Computed values

When triclinic C24H32O5 (P1) is calculated with r2SCAN+rVV10, the distance to the next valence band is 0.10 eV.
When Bi2NiTiO6 (P21/c) is calculated with r2SCAN+U, the electron mass (at 6° from c) is 0.66 m_e, the electron mass (along b) is 1.2 m_e and the electron mass (at 6° from the normal to the bc plane) is 1.7 m_e.
We ran r2SCAN+rVV10 on rhombohedral SrLaSeS (R3m) and found that its reflectance (450 nm) is 9 %, its reflectance (550 nm) is 12 %, its reflectance (633 nm) is 16 % and its reflectance (650 nm) is 14 %.
When cubic EuSn3 (Pm-3m) is calculated with DFT (r2SCAN), the electrons per atom (filled shells, Sn 5p) is 2.4 and the band centre from the Fermi level (filled shells, Sn 5p) is -2.81 eV.
When hexagonal YTe (P63/mmc) is calculated with r2SCAN+rVV10, the states at Fermi level with spin-orbit coupling is 0.63 per eV per atom.
We ran DFT (r2SCAN) on orthorhombic Ti5C4N (Immm) and found that its plasma frequency is 4.40 eV, its rms Fermi velocity is 6.31 ×10⁵ m/s, its resistivity times mean free path is 16.5 ×10⁻¹⁶ Ω m², its lowest plasma frequency is 3.89 eV, its highest plasma frequency is 4.90 eV and its resistivity times mean free path along best axis is 14.2 ×10⁻¹⁶ Ω m².
We ran DFT (r2SCAN) on tetragonal V2Os2Al (I4/mmm) and found that its reflectance (450 nm) is 60 %, its reflectance (550 nm) is 58 %, its reflectance (633 nm) is 55 % and its reflectance (650 nm) is 54 %.
We ran DFT (r2SCAN) on tetragonal NbAgAu (P4/nmm) and found that its formation energy is -0.11 eV per atom.
When tetragonal TiCuAl2 (P4/mmm) is calculated with DFT (r2SCAN) (remark: metallic, and in good metals electrons carry most of the heat), the electronic thermal conductivity by Wiedemann Franz at 300 K is 67 W/(m K), the bulk over shear modulus is 1.53, the longitudinal sound speed is 7.08 km/s, the transverse sound speed is 4.18 km/s, the mean sound speed is 4.64 km/s, the Debye temperature is 567 K and the minimum lattice thermal conductivity is 1.4 W/(m K).
We ran DFT (r2SCAN) on orthorhombic ZrIrIn (Pnma) and found that its unscreened plasma energy of free electrons is 2.90 eV, its least unscreened plasma energy over polarisations is 2.68 eV, its lowest plasmon is 14.15 eV, its sunlight absorbed by an opaque piece is 45 %, its daylight through a 10 nm film is 25 % and its width of hyperbolic range is 0.00 eV.
When tetragonal Hf2AgAu (P4mm) is calculated with DFT (r2SCAN), the absorption of a small sphere in water (400 to 700 nm) is 10 μm²/μm³ and the absorption of a small sphere in water (700 to 1350 nm) is 4.4 μm²/μm³.
We ran r2SCAN+rVV10 on TaO2Cl (Cmcm) and found that its bulk modulus is 67 GPa.